First-principles data

Mg2SeTe in No. 122 (-0.75% isotropic strain within the (100) plane) was studied in HSE03, where its theoretical band gap equals 3.0 eV.
CuAl2 in No. 63 (lattice fixed to that of RhAl2) was studied in HSE12s, where its theoretical band gap equals 0.0 eV. In experiments on unstrained CuAl2 (CuAl2 type, I4/mcm), the band gap is 0 eV (a metal, no gap).